Computed values

Calculations on cubic TaCa₂ScO₆ [Fm3̄m] with MACE-MPA-0 (machine-learned potential) (remark: without LO-TO splitting) yield a highest phonon wavenumber at q = 0 (without LO–TO splitting) of 880 1/cm.
Calculations on orthorhombic Ga₈C₄S₂TeSe [Imm2] with DFT-PBEsol yield a ρ of 6.427 g/cm3, an average distance from each atom to its closest neighbor of 2.269 Å, a unit-cell edge length a of 3.284 Å, a b of 24.20 Å, a lattice parameter c of 5.700 Å and a mean radius of the first coordination shell around the gallium site of 2.299 Å.
Calculations on VHf3S7Se [P3m1] with PBEsol+DMFT yield a largest long-lived d-shell local moment in the paramagnetic state of 1.084 μ_B, a max. instantaneous d moment of 1.946 μ_B and a ratio of the quasiparticle effective mass to the band mass of 2.039.
With PET-MAD-S 1.6 (machine-learned potential), we obtain for monoclinic Cu₇Hg₃ [C2/m] a lowest Γ-point phonon frequency excluding acoustic modes (imaginary reported as negative) of 53.12 1/cm.
With SevenNet-0 (machine-learned potential), we obtain for monoclinic barium metaphosphate [C2/c] a bulk modulus B_0 of 61 GPa.
Calculations on tetragonal PtRh₄Ti₅ [P4/mmm] with DFT-PBEsol yield a lowest Γ-point phonon frequency excluding acoustic modes (imaginary reported as negative) of 43.53 1/cm.
With PBEsol+DMFT, we obtain for tetragonal PtFe₃Mn [I4mm] a largest long-lived d-shell local moment in the paramagnetic state of 3.270 μ_B and a max. instantaneous d moment of 3.500 μ_B.
With DFT-r2SCAN, we obtain for monoclinic La₃NOS₂ [C2/m] a heat of formation of -2.7 eV per atom.